Calculated properties

compound & theory & length of the longest Ru-C bond within the adsorbed species [Å] & length of the longest C-O bond within the adsorbed species [Å] & d(Ru–O) in the adsorbate [Å] & d(Ru–Cl) in the adsorbate [Å] \\
\hline
RuCl(CO)3 adsorbed on Al/Ru-terminated RuAl(110) & rev-vdW-DF2 & 2.52 & 1.24 & 2.25 & 2.57 \\